CsLiTl₂Br₈ [R32] by r2SCAN+rVV10 → Tl–Br nearest-neighbor distance 2.60 Å, Li–Br nearest-neighbor distance 2.84 Å, Cs–Br nearest-neighbor distance 3.90 Å
Sn₃O₄ (tritin tetroxide) [P4₂/mbc] by r2SCAN → Sn–O nearest-neighbor distance 2.07 Å